DFT results

Calculations on the aqueous cleavage of the Si-Ge bond of SiH(GeH3)(SiH3)-GeH3 (a cluster model of SiGe) by HF (3 further explicit waters, etchant at 1 mol/L, associative path) with ωB97M-V/SMD//B3LYP-D4 (remark: this method missed its lab check) yield an electronic energy ΔE of the prereaction complex referenced to the free reactants of -24.3 kJ mol⁻¹, an electronic energy of the first saddle point (Si–F bond making with 2 H transfers) relative to the separated-reactant asymptote of 31.0 kJ mol⁻¹, an electronic energy of intermediate 1 (adduct) referenced to the infinitely separated reactants of 30.4 kJ mol⁻¹, an electronic energy of the second transition state (Si–Ge bond breaking) with respect to the isolated reactants of 60.4 kJ mol⁻¹, a ΔEel(separated reactants → IM2, bond broken and new group on the central atom) of 51.4 kJ mol⁻¹ and a third-step (H transfer) transition-state electronic energy relative to the reactants at infinite separation of 55.0 kJ mol⁻¹.

With RPBE, we obtain for H adatom on clean RuO2(110) (areal density of adsorbates: 0.85 nm⁻²) (remark: the slab's magnetism is unchecked) a shortest adsorbate–surface H–O distance of 0.97 Å.

Calculations on SiF4 at the mono-H-terminated Si(111) surface, one H per topmost Si (intact molecule, surface coverage 0.87 nm^-2) with r²SCAN+rVV10 yield an adsorbate charge state from Bader charge analysis (net charge, electron gain negative) of -0.03 e and an adsorption-induced vacuum level shift of 0.02 eV.

Calculations on C in place of N at the 180° domain wall on (10-10) in wurtzite AlN (the zigzag inversion boundary IDB*, charge -1, one defect per 185 Å² of wall, wall moving held flat) with LDA on r²SCAN+rVV10 geometries (remark: not checked against measurements) yield a domain-wall motion barrier without the defect, for the same wall area of 5.791 eV.

Calculations on the gas-phase reaction HF + Si(NH2)4 → NH3 + SiF(NH2)3 (second reactant: a molecular model of an amino group; surface modeled: silicon nitride) with PW6B95-D3(BJ)//ωB97X-D3(BJ) (remark: not checked against measurements) yield a ΔrH(298 K) of -95.3 kJ mol⁻¹.

With rev-vdW-DF2, we obtain for NH2 adsorbed on the (111) face of iridium with an existing adlayer of 1.2 EtCp/nm² (in-plane cell area 1.61 nm²) (remark: this method missed its lab check on clean surfaces) a formation energy w.r.t. NH3(g) + H2(g) of -0.29 eV.

With ωB97M-V//PBE0-D3(BJ), we obtain for the gas-phase reaction SeH2 + H2O → SeH(OH) + H2 (remark: not checked against measurements) a ΔH_rxn at 298 K of 128.0 kJ mol⁻¹, a reaction Gibbs free energy at 298 K and 1 bar of 132 kJ mol⁻¹, a reaction Gibbs free energy at 500 K and 1 bar of 135 kJ mol⁻¹ and a reaction Gibbs free energy at 700 K and 1 bar of 136 kJ mol⁻¹.

With transition-state theory on CCSD(T)//PBE0-D3(BJ), we obtain for the gas-phase reaction AlMe2(O2CH) → AlHMe2 + CO2 (remark: not checked against measurements) a log10 k∞ (s⁻¹) at 200 °C of -7.5, a log10 k∞ (s⁻¹) at 300 °C of -3.8 and a log10 k∞ (s⁻¹) at 400 °C of -1.2.

Calculations on tetrakis(dimethylamido)molybdenum adsorbed on clean C54-TiSi2(001) surface (A = 1.57 nm² per cell) with transition-state theory on r²SCAN+rVV10 (remark: not checked against measurements; the slab has a lower form) yield an Arrhenius activation energy for molecular desorption (250 °C) of 4.47 eV, a log10 of the prefactor of molecular desorption in s⁻¹ at 250 °C of 24.1, a log10(k_des/s⁻¹) for molecular desorption at 150 °C of -29.1, a log10(k_des/s⁻¹) for molecular desorption at 250 °C of -18.9, a log10(k_des/s⁻¹) for molecular desorption at 350 °C of -12.0 and a log10(k_des/s⁻¹) for molecular desorption at 450 °C of -7.1.

Calculations on the extrinsic stacking fault (ESF) on (0001) in hexagonal indium monoarsenide (P63mc) (periodic images 53 Å apart) with r2SCAN (remark: not checked against measurements; a shift away from the gap comes only from the repetition) yield a computed bandgap narrowing of 0.014 eV, a valence band edge shift with respect to the perfect crystal of -0.006 eV and a conduction band minimum relative to that of the pristine bulk of -0.020 eV.

With r²SCAN+rVV10, we obtain for polar orthorhombic (Pca21) HfO2 ((001) film at -3% biaxial strain, uniform polarization reversal with the polar and spacer layers swapping roles) a transition-state volume per cation of 31.76 Å^3 and a computed band gap (at the transition state) of 5.1 eV.

With r2SCAN, we obtain for hexagonal aluminium nitride (P63mc) (B4 structure, fully relaxed (pure) shear in the (10-10)[0001] system) (remark: not checked against measurements; approximate; only a few wavevectors were tested) a critical true stress σc (elastic instability occurs first) of 29.3 GPa and an engineering shear strain at the onset of instability of 27.3 %.